Computed values

zinc telluride, Zn-site Sn (Sn_Zn), neutral, Sn relaxed off-center, resembling a vacancy-interstitial pair by HSE06 → d(Sn–Te) for the 3 closest Te neighboring Sn or its starting site 2.90 Å, spring constant for stretching between tin and each of the 3 closest tellurium atoms adjacent to it or to its initial position 4.1 eV/Å², d(Sn–Zn) for the 3 closest Zn neighboring Sn or its starting site 3.22 Å, spring constant for stretching between tin and each of the 3 closest zinc atoms adjacent to it or to its initial position 1.1 eV/Å², Sn–Te distance (4th nearest Te among the neighbors of Sn and of its original site) 4.18 Å, Sn–Te stretching force constant for the 4th nearest Te among the neighbors of Sn and of its initial site 0.0 eV/Å²